crystal, space group, case, method, remark, energy difference ΔE with respect to the P3m1 arrangement having 25% dissimilar-atom pairs [meV/atom]
CdZnS2, P3m1, P3m1 order with 38% unlike pairs, PBEsol, doubtful: it includes the strain energy of another functional's geometry, -0.173
ordered ZnS₀.₅Te₀.₅, P3m1, "P3m1 ordering, 12% unlike pairs", LDA, -, -1.239
ordered Sn₀.₅Si₀.₅C, P3m1, "P3m1 ordering, 12% unlike pairs", r²SCAN+rVV10, doubtful: it includes the strain energy of another functional's geometry, 7.104
ordered Mg₀.₅Zn₀.₅Se, P3m1, "P3m1 ordering, 38% unlike pairs", PBEsol, -, 0.127
ordered In₀.₅Ga₀.₅N, P3m1, "P3m1 ordering, 38% unlike pairs", PBEsol, -, -0.226
HfSSe, P3̄m1, "P3̄m1 ordering, 38% unlike pairs", r2SCAN, doubtful: it includes the strain energy of another functional's geometry, 0.077
GaAlN2, P3m1, P3m1 order with 12% unlike pairs, PBE, doubtful: it includes the strain energy of another functional's geometry, -0.901
ordered In₀.₅Ga₀.₅P, P3m1, "P3m1 ordering, 12% unlike pairs", PET-MAD-S 1.6 (machine-learned potential), -, -0.319
Cd2STe, P3m1, P3m1 order with 38% unlike pairs, r2SCAN, -, 2.576
TaSiC2, P3m1, P3m1 order with 38% unlike pairs, PET-OMAD-S (machine-learned potential), -, 27.64
ordered Hg₀.₅Zn₀.₅Se, P3m1, "P3m1 ordering, 38% unlike pairs", LDA, doubtful: it includes the strain energy of another functional's geometry, 0.136
ordered GaSb₀.₅As₀.₅, P3m1, "P3m1 ordering, 12% unlike pairs", PBE, doubtful: it includes the strain energy of another functional's geometry, -1.254
ordered CdS₀.₅Se₀.₅, P3m1, "P3m1 ordering, 12% unlike pairs", PBEsol, -, -0.237
Al₄S₂SeTe, P3m1, "P3m1 ordering, 12% unlike pairs", PET-OMAD-S+D3(BJ) (machine-learned potential), -, -0.413
C₂SiTi, P6₃mc, "P3m1 ordering, 50% unlike pairs", HSE06, doubtful: it includes the strain energy of another functional's geometry, 47.95